First-principles data

low-density amorphous structure of InGaZnO₄ at 5.53 grams per cubic centimetre, O atom (bonded to 1 In and 2 Ga at 1.83 to 2.12 Å), defect-free, melt-quenched sample 5 by HSE06 on r²SCAN geometries (remark: such values missed their lab check; a learned potential made the glass) -> nuclear quadrupole coupling constant C_Q of ¹⁷O 3.35 MHz